Calculated properties

r²SCAN run on AlGa2In2Sb5 in I-4m2, No. 119 finished: me* = 0.03 m₀
r²SCAN run on ZnMg3Ge2O8 in Cm, No. 8 finished: me* = 0.32 m₀
PBEsol+D3(BJ) run on CdCsSb in P63/mmc, No. 194 (remark: doubtful: the gap is so narrow that the bands may be inverted) finished: me* = 0.03 m₀
HSE06 run on ZrAg3NaSe4 in P-43m, No. 215 finished: me* = 0.32 m₀
PBEsol run on Ag2CdSiSe4 in Pmn21 finished: me* = 0.08 m₀
PBEsol run on Pb2HfGeO8 in Cmmm, No. 65 finished: me* = 0.17 m₀
LDA (VWN) run on KBrCl2 in R-3m, No. 166 finished: me* = 0.93 m₀
r²SCAN run on MoNb2O8 in P1, No. 1 finished: me* = 1.12 m₀
PBEsol run on Pt2K4Se3S in C2, No. 5 finished: me* = 0.55 m₀
rMS-RPBEl run on SrH2PbO2Br2 in Cm, No. 8 finished: me* = 0.76 m₀
PBEsol run on Rb2LiTeF in P4/mmm, No. 123 finished: me* = 0.29 m₀
r²SCAN run on Zn3SeTe2 in P3m1 finished: me* = 0.13 m₀